LiCuO2 (C2/m), (100) surface, 10.0 Å film
functional: DFT (PBEsol)
conduction band minimum below the vacuum level: 5.80 eV

rhombohedral cadmium chloride (CdCl2) (R-3m), atomically thin sheet, thickness of 3 layers
functional: DFT-LDA
conduction band minimum below the vacuum level: 4.81 eV

α-GeTe(11-20) (R3m), slab thickness = 4.2 Å
functional: HSE06 hybrid DFT
conduction band minimum below the vacuum level: 3.90 eV
measured: GeTe (R3m): electron affinity = 4.2 eV (2e+20 carriers per cm³, from Al-Al2O3-GeTe junction, tunnelling)

In2GaP3 (Imm2), (100) surface, 4.0 Å film
functional: HSE06@PBE
conduction band minimum below the vacuum level: 3.41 eV

In4AlGaAs6 (Cm), (010) surface, 18.9 Å film
functional: HSEsol
conduction band minimum below the vacuum level: 4.10 eV

rock salt LiF(110), slab thickness = 15.6 Å
functional: DFT (PBE)
conduction band minimum below the vacuum level: 1.04 eV
measured: LiF (Fm-3m): electron affinity = 1 eV (nanostructure, 15 nm nanocrystalline film on Si(001), not epitaxial, (e)

α-cristobalite SiO2(001) (P41212), slab thickness = 7.0 Å
functional: DFT-LDA
conduction band minimum below the vacuum level: 4.81 eV
measured: SiO2 (amorphous): electron affinity = 0.9 eV (300 K, approximate)

ordered InBr0.5Cl0.5, atomically thin sheet
functional: rSCAN
remark: doubtful
conduction band minimum below the vacuum level: 2.50 eV

orthorhombic barium hydride (BaH2) (Pnma), (001) face, slab thickness = 3.9 Å
functional: PBEsol+D3(BJ)
conduction band minimum below the vacuum level: 1.21 eV

alpha-quartz GeO2(0001) (P3221), slab thickness = 7.6 Å
functional: DFT (PBEsol)
conduction band minimum below the vacuum level: 5.56 eV

marcasite-type OsP2(010) (Pnnm), slab thickness = 8.8 Å
functional: DFT (PBEsol)
conduction band minimum below the vacuum level: 5.22 eV

monoclinic zirconium selenide (ZrSe3) (P21/m), atomically thin sheet, thickness of 2 layers
functional: r²SCAN+rVV10
remark: doubtful: the result may owe much to the strain of another method's geometry
conduction band minimum below the vacuum level: 5.34 eV

zinc-blende GaP (F-43m), (110) surface, 9.6 Å film
functional: HSE06@PBE
conduction band minimum below the vacuum level: 4.17 eV
measured: electron affinity = 3.45 eV (single crystal, (110) face, cleaved surface, approximate preliminary value, photoemission)

orthorhombic indium gallium aluminum phosphide (InGaAlP3) (Imm2), (010) face, slab thickness = 5.9 Å
functional: BLYP+D3
conduction band minimum below the vacuum level: 4.39 eV

trigonal lutetium fluoride (LuF3) (P-3m1), (10-10) face, slab thickness = 13.2 Å
functional: HSE06@PBE
conduction band minimum below the vacuum level: 1.55 eV

monoclinic ordered SnS1.5Se0.5 (Cm), atomically thin sheet, 1-layer-thick film
functional: MS2
remark: doubtful
conduction band minimum below the vacuum level: 5.05 eV